Calculated properties

Formula  Symmetry  Functional  Result  experiment
NbSBr  #160  DD-r2SCANH with spin-orbit coupling  excess of the least direct gap over the band gap by DD-r2SCANH 0.43 eV  -
LiTb2CdPb2  #156  PBEsol, Reuss's bound at 300 K  Reuss bulk modulus at 300 K by PBEsol 53.8 GPa  -
Li2NbSbO6  C2  DD-r2SCANH with spin-orbit coupling  excess of the least direct gap over the band gap by DD-r2SCANH 0.09 eV  -
Th2SnTe  #225  r2SCAN+rVV10  width of the hyperbolic range of photon energy 0.00 eV; chroma C* 5; lightness L* 80; redness a* -5; yellowness b* 1; least plasma energy over polarisations 3.49 eV  -
Zr2Cu2Ga  #127  r²SCAN  formation energy -0.34 eV/atom  -
TiS2  R-3m  r2SCAN+D4 with independent particles and HSE06's gap  spread of the onset of absorption between polarisations 0.44 eV  -
Cu2SiSe3  Cc  r²SCAN  density 5.25 g/cm³; energy above competing phases 19 meV/atom; cohesive energy 3.69 eV/atom  density 5.15 g/cm³ (β, monoclinic)
MgO2  Pa-3  r2SCAN+rVV10  formation energy -1.93 eV/atom  formation enthalpy -148.9 kcal/mol (298 K)